Computed values

HSE06 on r2SCAN geometries predicts that an In atom (bonded to 5 O; to 6 O without the defect; 2.99 Å from the defect) at an O vacancy (charge +2; the missing O was bonded to 2 In and 1 Zn; nearest metals In at 2.1 Å, Zn at 2.4 Å, In at 3.0 Å, Zn at 3.0 Å and In at 3.2 Å) in amorphous InZnO_x (In/Zn = 2/1) (remark: such values missed their lab check, which had only other elements; a learned potential made the glass; includes a lasting rearrangement of the glass) has a nuclear quadrupole interaction constant C_Q(¹¹⁵In) of -178 MHz. rev-vdW-DF2 gives the reaction SiH4* → SiH3* + H* on Si-terminated CoSi2(111) precovered with 6.3 CH2CHCH2 per nm² (1.12 nm² cell) (remark: this method missed its lab check on clean surfaces' barriers; the surface itself rearranges; the barrier may be too high, as the path starts above the reactants' lowest state; the layer rearranges into a higher form than its reference, and a lower one may exist; the search may have missed a lower arrangement of the layer; the barrier may be too low, as DFT didn't follow the whole path) a forward barrier Ea,fwd, referenced to the adsorbed reactant of 2.34 eV. r²SCAN predicts that the point defect Cᵢ in cubic diamond (carbon) (charge state -2, Cs symmetry) (remark: the structure may be metastable in r2SCAN) has a shortest C–C bond length at the defect of 1.331 Å and a net μ_spin of 0 Bohr magnetons. PBEsol predicts that Cd-substituted wurtzite ZnS (50% cation-site substitution) (cell and ions relaxed to zero stress, one Zn₂₄Cd₂₄S₄₈ SQS cell, single ferroelectric domain) (remark: not checked against measurements; uncertain, as one strain is very soft) has a piezoelectric strain coefficient d33 of 4.9 pm/V, a piezoelectric strain coefficient d31 of -2.7 pm/V and a piezoelectric strain coefficient d15 of -7.1 pm/V. r²SCAN predicts that a Zn atom (bonded to 4 O; 3.71 Å from the defect) at interstitial H (charge -1; as H on metal; nearest metals Zn at 1.7 Å, Zn at 1.7 Å, Zn at 3.1 Å, Zn at 3.1 Å and Zn at 3.3 Å) in a-InGaZnO (In:Ga:Zn = 1:3:6) (remark: not checked against measurements; a learned potential made the glass; usually not the lowest form at this charge; without the cell's charged background, about 0.2 eV higher per unit of positive charge; with the core hole its sign may differ) has an initial-state Zn 1s binding energy relative to the average for zinc in the defect-free film of -0.27 eV and a defect-induced initial-state shift in the Zn 1s binding energy of the same atom of -0.06 eV. HSE06 predicts that the point defect Sb_Y in cubic yttrium sesquioxide [Ia3̄] (charge +1, spin 1/2, on the Y site with 6 O at a mean 2.28 Å, about C3 symmetry, nucleus: Y with 6 O at 2.23 to 2.40 Å, 3.52 Å from the atom with the most spin, mean of 3 alike) (remark: this charge is never the stable one; the isotropic part lacks core polarization) has a smallest-magnitude principal component of A(⁸⁹Y) of -1.67 MHz, an intermediate-magnitude principal value of the ⁸⁹Y hyperfine tensor of -1.79 MHz and a ⁸⁹Y hyperfine A-tensor eigenvalue of largest magnitude of -2.21 MHz. LAK on r2SCAN geometries gives an In atom (bonded to 5 O; to 4 O without the defect; 3.64 Å from the defect) at an O vacancy holding one H (charge +1; as H on metal; the missing O was bonded to 4 In; nearest metals In at 2.0 Å, In at 2.0 Å, In at 2.3 Å, In at 3.6 Å and In at 3.6 Å) in amorphous In-Ga-Zn oxide (In:Ga:Zn = 5:1:3) (remark: such values missed their lab check, which had only other elements; a learned potential made the glass) a nuclear quadrupole interaction constant C_Q(¹¹⁵In) of 222 MHz. r2SCAN on r2SCAN+rVV10 geometries gives reacted C2H2 (inserted into a surface Ge-Si bond) on H/Si₀.₅Ge₀.₅(100)-(2×1) with two H per dimer, one on each atom (coverage = 0.82/nm2) (remark: one random arrangement of the alloy; other products may be lower) a vacuum level (VL) shift due to the adsorbate, referenced to the adsorbate-free surface of -0.19 eV. HSE06 predicts that Y on Al's site next to a vacancy of Al in wurtzite AlN [P63mc] (charge -1, spin 1, about Cs symmetry, nucleus: Al with 4 N at 1.86 to 1.90 Å, 1.86 Å from the atom with the most spin, mean of 2 alike) (remark: the isotropic part lacks core polarization) has a smallest-magnitude principal value of the ²⁷Al hyperfine tensor of -12.4 MHz, an intermediate-magnitude principal value of the ²⁷Al hyperfine tensor of -14.0 MHz and a principal ²⁷Al hyperfine coupling of largest magnitude of -14.2 MHz. DD-r2SCAN gives the Au_Si-Siᵢ complex in diamond cubic elemental silicon (most stable geometry for each charge state) a lowest principal value of the elastic dipole tensor for q = -1, EF = E_VBM (positive = expansive) of 5.2 eV, an intermediate principal double-force moment of the defect (elastic dipole, positive = expansive), charge -1, Fermi level at the top of the valence band of 5.2 eV and a largest principal elastic dipole component, q = -1, Fermi level referenced to and set at the VBM (positive sign for lattice dilation) of 15.7 eV. r2SCAN molecular dynamics predicts that the recoil ejection of Cl from the surface of Cl/Al(111) at a coverage of 7.3 atoms/nm² (PKA: outermost Cl with 1 Cl–Al bond to the surface, E_PKA = 6.661 eV, direction: outward normal, cell: 0.83 nm², temperature: 0 K, one trajectory) has a magnetic moment from the spin density inside the Cl's atomic spheres at a simulation time of 9.02 fs of 0.00 Bohr magnetons, a magnetic moment from the spin density inside the Cl's atomic spheres at a simulation time of 19.54 fs of 0.00 Bohr magnetons, a magnetic moment from the spin density inside the Cl's atomic spheres at a simulation time of 32.09 fs of 0.00 Bohr magnetons, a magnetic moment from the spin density inside the Cl's atomic spheres at a simulation time of 44.57 fs of 0.32 Bohr magnetons, a magnetic moment from the spin density inside the Cl's atomic spheres at a simulation time of 62.09 fs of 0.41 Bohr magnetons and a magnetic moment from the spin density inside the Cl's atomic spheres at a simulation time of 78.56 fs of 0.43 Bohr magnetons. HSE06 gives a Si dangling bond with back-bonds to two Si and one Ge near the interface between SiO₂ and Si₀.₇₅Ge₀.₂₅(110) pseudomorphic to Si (0.8 Å into the Si0.75Ge0.25 from interface 2, total charge +1, reaction: Si-H + H in a bond of the channel → bare Si + H2) (remark: one path at one site in one model; an end point may not be fully relaxed; the reactants have a lower arrangement; this method missed its lab check) an E(initial) − E(neutral DB) − E(H₂, gas) − E(hole at Si₀.₇₅Ge₀.₂₅ VBM) of 0.09 eV. r2SCAN ΔSCF on r2SCAN+rVV10 geometries predicts that an In atom (bonded to 3 C, and to O of the surface) of intact adsorbed InMe3 on hydroxylated MgO(111), with 13.1 bridging OH per nm² (coverage 1.09 per nm²) (remark: its lab check passed, but had no case like this; its calibration, in a metal, may not carry over) has an In 3d5/2 BE (vs. E_vac of the adsorbate-free surface, one-point calibration to experiment) of 447.26 eV. RPBE//rev-vdW-DF2 gives the decomposition of adsorbed Rh(acac)3 to adsorbed Rh(acac)2 and adsorbed acetylacetonate on the rhodium (211) surface precovered with 5.6 oxygen atoms per square nanometer (1.78 nm² cell, acac: acetylacetonate) (remark: DFT didn't follow the whole path; the clean surface's value is doubtful; it binds differently on the clean surface) a ΔETS relative to the clean surface (gas-phase reference for both) of 0.36 eV. HSE06 predicts that the C_O-Sr_Hf complex in HfZrO₄ (hafnium zirconate) [Pc] (polar orthorhombic phase, Hf and Zr in alternate (001) planes, charge -1, spin 1/2, on the O site with 2 Hf and 1 Zr at a mean 2.11 Å, about C1 symmetry, nucleus: O with 2 Zr at 2.05 to 2.18 Å and 1 Hf at 2.12 Å, 2.83 Å from the atom with the most spin) has a ¹⁷O A_iso of -12.9 MHz, a ¹⁷O dipolar hyperfine coupling T (A∥ = a_iso + 2T) of -3.64 MHz, an e²qQ/h for ¹⁷O of 2.03 MHz, an EFG asymmetry parameter η of 0.29, a Voronoi spin population of the atom of 0.026 electrons and a spin-up minus spin-down s occupation in the atom's PAW sphere of 0.002 electrons. PBE0-D3(BJ)//ωB97X-D3(BJ) predicts that the gas-phase oxidative addition MoHCp(CO)2 + Si2H6 → MoH(SiH3)2Cp(CO)2 (remark: the same calculation in ωB97M-V missed its lab check on activation energies) has a ΔH‡ (298 K, singlet path, vs. separated reactants) of -46.0 kJ/mol. HSE06 predicts that vanadium incorporated on the Si sublattice complexed with a vacancy on the Si sublattice in 4H-carborundum [P6₃mc] (most stable geometry for each charge state) (remark: the spin is unsure; not checked against measurements) has a ΔE^f (q = -2, EF = Ev, hydrostatic, ΔV/V0 = -1.5%) of 92 meV, a ΔE^f (q = -2, EF = Ev, hydrostatic, ΔV/V0 = +1.5%) of -106 meV, a formation enthalpy change of the defect in charge state -2 with -2% equibiaxial strain in the (001) plane, Fermi energy at the valence-band edge of 148 meV, a formation enthalpy change of the defect in charge state -2 with +2% equibiaxial strain in the (001) plane, Fermi energy at the valence-band edge of -671 meV, a strain-induced shift in formation energy for the lowest-energy defect orientation, uniaxial stress along [100], -1% strain, q = -2, EF = E_VBM of -97 meV and a strain-induced shift in formation energy for the lowest-energy defect orientation, uniaxial stress along [100], +1% strain, q = -2, EF = E_VBM of -184 meV. HISS predicts that the point defect Ta_In in cubic indium monophosphide [F4̄3m] (total spin moment of 0 μB in the +2 charge state and 1 μB in the +1 charge state) (remark: such barriers missed their lab check, and real ones can be far lower) has a Marcus barrier for conduction-band electron capture by the +2 charge state of 1.28 eV, a classical hole capture barrier at charge +1 from the configuration coordinate diagram of 0.21 eV and an Eb (Marcus), hole capture, q = +1 of 0.20 eV. r2SCAN+rVV10//rev-vdW-DF2 predicts that the reaction CH3N(CH3)CH2C(CH3)O* → CH3N(CH3)CHC(CH3)O* + H* on Al/Cu-terminated η2-CuAl(001) (axes b < c < a) (remark: not checked against measurements) has a reaction energy relative to isolated adsorbed species, without coadsorbate interactions of 0.24 eV. r²SCAN predicts that an O atom (bonded to 1 In, 1 Ga and 1 Zn; 3.45 Å from the defect) at an O vacancy holding one H (charge +1; as H on metal; the missing O was bonded to 2 In and 1 Ga; nearest metals In at 1.9 Å, In at 2.1 Å, Ga at 2.8 Å, Zn at 3.3 Å and Ga at 3.4 Å) in amorphous In-Ga-Zn oxide (In:Ga:Zn = 1:3:2) (remark: not checked against measurements; a learned potential made the glass; without the cell's charged background, about 0.2 eV higher per unit of positive charge; with the core hole its sign may differ) has an initial-state O 1s binding energy relative to the average for oxygen in the defect-free film of -0.58 eV and a defect-induced initial-state shift in the O 1s binding energy of the same atom of -0.01 eV. PBEsol on HSE06 geometries gives Y on Ti's site in rutile TiO2 [P42/mnm] (charge 0, spin 1/2, about C1 symmetry, nucleus: O with 3 Ti at 1.95 to 1.99 Å, 2.73 Å from the atom with the most spin) a ¹⁷O A_iso of -4.14 MHz, a ¹⁷O dipolar hyperfine coupling T (A∥ = a_iso + 2T) of -6.30 MHz and a Voronoi spin population of the atom of 0.039 electrons. r2SCAN+rVV10 on r2SCAN geometries predicts that a single Pt atom inserted into an amorphous SiCN:H network with 39 at.% H (+2 charge state, Fermi level at the middle of the gap, averaged over supercells using the most stable site in each) (remark: not checked against measurements; the glass is a bond-switching model; the glass settled further in some cells) has a dissolution energy relative to bulk Pt of 3.76 eV and an E_sol (ref. free Pt atom) of -2.35 eV. r²SCAN gives an O atom (bonded to 3 Ga; 2.75 Å from the defect) at interstitial H (charge -1; as H on metal; nearest metals Ga at 1.5 Å, Ga at 2.5 Å, Ga at 2.8 Å, Ga at 3.0 Å and Ga at 3.1 Å) in amorphous Ga-Zn oxide (Ga:Zn = 2:1) (remark: not checked against measurements; a learned potential made the glass; usually not the lowest form at this charge; without the cell's charged background, about 0.2 eV higher per unit of positive charge; with the core hole its sign may differ) an initial-state O 1s binding energy relative to the average for oxygen in the defect-free film of -0.02 eV and a defect-induced initial-state shift in the O 1s binding energy of the same atom of 0.03 eV. HISS gives an O vacancy near the interface of amorphous Al₂O₃ on monolayer MoS₂ (site in the amorphous Al₂O₃ film, 4.4 Å off interface 1, CN = 3 (Al)) (remark: one site in one model; one charge is only metastable; includes a wider rearrangement of the stack; not converged with the cell's size; a lower structure may be missing; the same calculation in HSE06 missed its lab check) a (+2/+1) charge transition level above the VBM of monolayer MoS₂ of 3.05 eV and a (+2/0) charge transition level above the VBM of monolayer MoS₂ of 2.87 eV.